Simulation summary

PBEsol on r²SCAN+rVV10 geometries gives tetragonal (P4mm) BaTiO3(001) sandwiched between VO2-terminated SrVO3(001) electrodes under short-circuit conditions (tFE = 17 cation layers, BaO-terminated, cubic perovskite SrVO3 strained to the FE lattice, sharp interfaces, single domain) (remark: the same calculation in r2SCAN+rVV10 missed its lab check; carriers spilled into the film in r2SCAN+rVV10, so barriers and fields reflect a pinned band edge, not the interface; includes any change in the interface's bonding) a ferroelectric modulation of the electron barrier height (polarisation away from minus towards the electrode) of 0.54 eV. RPBE on r²SCAN+rVV10 geometries predicts that a w-AlN(0001) capacitor (Rh(001) electrodes, shorted, V = 0) (8-cation-plane slab, fcc Rh epitaxially strained to the slab, atomically abrupt contacts, no domain walls) (remark: the same calculation in r2SCAN+rVV10 missed its lab check; includes any change in the interface's bonding) has a ferroelectric modulation of the electron barrier height (polarisation away from minus towards the electrode) of 0.07 eV. PBEsol with a finer k-mesh on r²SCAN+rVV10 geometries gives a shorted capacitor of polar (Pca21) Hf0.5Zr0.5O2 (111) between Ru(0001) electrodes (6 cation planes thick, ordered alloy, hcp Ru strained to fit the film, abrupt single-domain model, polarization counted from cubic fluorite, with 1/2 O removed and 1/2 N added for each outermost cation at its top interface, at the bottom electrode) (remark: the same calculation in r2SCAN+rVV10 missed its lab check; includes any change in the interface's bonding) a ferroelectric modulation of the electron barrier height (polarisation away from minus towards the electrode) of -0.23 eV. TASK on r²SCAN+rVV10 geometries gives a metal-ferroelectric-metal stack of (001)-oriented P4mm BaTiO3 and Ir(001) electrodes at zero bias (17 cation planes thick, ending in BaO, fcc Ir strained to fit the film, abrupt single-domain model) (remark: the same calculation in r2SCAN+rVV10 missed its lab check; carriers spilled into the film in r2SCAN+rVV10, so barriers and fields reflect a pinned band edge, not the interface; includes any change in the interface's bonding) a ferroelectric modulation of the electron barrier height (polarisation away from minus towards the electrode) of -1.25 eV. PBEsol on r²SCAN+rVV10 geometries gives a metal-ferroelectric-metal stack of (001)-oriented P4mm PbZr0.5Ti0.5O3 and Cu(001) electrodes at zero bias (17 cation planes thick, ending in (Zr,Ti)O2, ordered alloy, fcc Cu strained to fit the film, abrupt single-domain model) (remark: the same calculation in r2SCAN+rVV10 missed its lab check; a band edge may be pinned at the Fermi level; includes any change in the interface's bonding) a ferroelectric modulation of the electron barrier height (polarisation away from minus towards the electrode) of 1.02 eV. RPBE on r²SCAN+rVV10 geometries predicts that a w-Al0.67Sc0.33N(0001) capacitor (Pt(111) electrodes, shorted, V = 0) (12 cation layers thick, ordered alloy with minority cations in zigzag chains, fcc Pt strained to match the film, abrupt interfaces, single domain) (remark: the same calculation in r2SCAN+rVV10 missed its lab check; includes any change in the interface's bonding) has a ferroelectric modulation of the electron barrier height (polarisation away from minus towards the electrode) of -0.31 eV. spin-polarized r²SCAN+rVV10 on geometries relaxed without spin gives a shorted capacitor of tetragonal (P4mm) BaTiO3 (001) between Al(001) electrodes (17 cation planes thick, ending in BaO, fcc Al strained to fit the film, abrupt single-domain model) (remark: the same calculation in r2SCAN+rVV10 missed its lab check; an electrode reconstructed; sensitive to spin; carriers spilled into the film in r2SCAN+rVV10, so barriers and fields reflect a pinned band edge, not the interface; rough, as the potential in the film isn't linear; includes any change in the interface's bonding) a ferroelectric modulation of the electron barrier height (polarisation away from minus towards the electrode) of -0.06 eV. r²SCAN+rVV10 predicts that a metal-ferroelectric-metal stack of (001)-oriented P4mm KNbO3 and Au(001) electrodes at zero bias (17 cation planes thick, ending in NbO2, fcc Au strained to fit the film, abrupt single-domain model) (remark: this method missed its lab check; sensitive to the k-mesh; carriers spilled into the film in r2SCAN+rVV10, so barriers and fields reflect a pinned band edge, not the interface; includes any change in the interface's bonding) has a ferroelectric modulation of the electron barrier height (polarisation away from minus towards the electrode) of 0.05 eV, an n-type SBH difference between polarization states (away from minus toward the electrode, scaled to large film thickness) of 0.09 eV and an effective screening length λ_eff of 0.010 angstrom.